First-principles data

formula	space group	system	method	result
HfSi(001)	Cmcm, No. 63	top layer HfSi, then HfSi	r²SCAN	outward displacement of the outermost Hf atoms relative to the slab centre -0.16 angstrom; outward displacement of the outermost Si atoms relative to the slab centre 0.11 angstrom
Se4V5(100)	C2/m, No. 12	top layer Se, then V	r²SCAN	outward displacement of the outermost Se atoms relative to the slab centre -0.02 angstrom
FHHgO(010)	P2_12_12_1, No. 19	top layer OF, then Hg2H2	r²SCAN	outward displacement of the outermost O atoms relative to the slab centre -0.02 angstrom; outward displacement of the outermost F atoms relative to the slab centre -0.17 angstrom
La3InB	Pm-3m	(110) surface, ending in half a plane of La over LaInB	r²SCAN	outward displacement of the outermost La atoms relative to the slab centre -0.56 angstrom
stannite-type Cu2Se4SnZn(101)	-	top layer half a layer of Zn, then Se	r²SCAN	outward displacement of the outermost Zn atoms relative to the slab centre -1.46 angstrom
MgZn3Zr(021)	Cmcm, No. 63	top layer half a layer of Zn, then Mg	r²SCAN	outward displacement of the outermost Zn atoms relative to the slab centre -0.15 angstrom
CN2O2Y2(01-11)	P-3m1, No. 164	top layer O, then N	r²SCAN	outward displacement of the outermost O atoms relative to the slab centre -0.04 angstrom
BaLa2O5Pd(101)	P4/mbm, No. 127	top layer La, then 2 O	r²SCAN	outward displacement of the outermost La atoms relative to the slab centre -0.11 angstrom